formula & case & functional & remark & defect-induced shift of the same atom's O K-edge onset [eV] & centre-of-gravity shift of the O K-edge absorption spectrum with respect to the same atom in the defect-free cell [eV] \\
\hline
amorphous In-Ga-Zn oxide (In:Ga:Zn = 1:1:2) & O atom (neighbours Zn at 1.87 Å (which has 4 O), Zn at 1.92 Å (4 O), In at 2.12 Å (5 O); 3.22 Å from the defect) at an O vacancy (charge +2; the missing O was bonded to 1 In, 1 Ga and 2 Zn; nearest metals Zn at 2.4 Å, Zn at 2.4 Å, Ga at 2.6 Å, Zn at 3.3 Å and Ga at 3.4 Å) & r2SCAN with half a core hole & such values missed their lab check; a learned potential made the glass; includes a lasting rearrangement of the glass & -0.68 & -0.25 \\
amorphous In2O3 & O atom (neighbours In at 2.08 Å (which has 4 O), In at 2.19 Å (4 O), In at 2.24 Å (5 O), In at 2.29 Å (7 O); 2.55 Å from the defect) at an O vacancy (charge 0; the missing O was bonded to 3 In; nearest metals In at 1.8 Å, In at 1.8 Å, In at 2.5 Å, In at 3.4 Å and In at 3.7 Å) & r2SCAN with a full core hole & such values missed their lab check; a learned potential made the glass & -0.65 & -0.16 \\
InGaZnO₄ (amorphous, quench rate = 3 K/ps) & O atom (neighbours Ga at 1.83 Å (which has 5 O), Zn at 2.03 Å (4 O), In at 2.14 Å (6 O), In at 2.25 Å (5 O); 3.19 Å from the defect) at an O vacancy (charge 0; the missing O was bonded to 2 In and 1 Ga; nearest metals Ga at 1.6 Å, In at 1.8 Å, In at 2.4 Å, Ga at 3.3 Å and Zn at 3.4 Å) & r2SCAN with half a core hole & such values missed their lab check; a learned potential made the glass & -0.36 & 0.11 \\
amorphous 2:1:2 indium-gallium-zinc oxide & O atom (neighbours Ga at 1.82 Å (which has 4 O), Zn at 2.01 Å (4 O), In at 2.08 Å (4 O); 2.77 Å from the defect) at an O vacancy (charge +2; the missing O was bonded to 1 Ga and 3 Zn; nearest metals Ga at 2.1 Å, Zn at 2.2 Å, Zn at 2.3 Å, Zn at 2.7 Å and Zn at 3.2 Å) & r2SCAN with half a core hole & such values missed their lab check; a learned potential made the glass; includes a lasting rearrangement of the glass & -0.24 & 0.08 \\